Computed values

crystal, space group, theory, result, lab value
tetragonal Ag3 Au4 Ge1, "I4/mmm, No. 139", r2SCAN, unscreened free-carrier plasma energy ħω_p 6.26 eV; minimum unscreened plasma energy over polarizations 5.48 eV; negative of the ratio of the real to the imaginary part of the permittivity at 633 nm 0.89; solar-weighted absorptance of an optically thick sample 26 %; visible light transmission (VLT) through a 10 nm film 26 %; hyperbolic bandwidth 0.00 eV, -
tetragonal Ge1 S2, "I-42d, No. 122", r2SCAN, compression modulus 24 GPa, Ge1 S2 (amorphous): bulk modulus 13.5 GPa
tetragonal Ag2 Ca1 Y1, "P4/mmm, No. 123", r2SCAN, ⟨V_Bader⟩(Ca) 14.5 Å3; ⟨V_Bader⟩(Y) 17.8 Å3; ⟨V_Bader⟩(Ag) 32.1 Å3, -
tetragonal Co1 Mg30 O32 Sn1, "P4/mmm, No. 123", r²SCAN+U, avg. Bader charge (Mg) 1.74 e; avg. Bader charge (Co) 1.30 e; avg. Bader charge (Sn) 1.38 e; avg. Bader charge (O) -1.72 e, -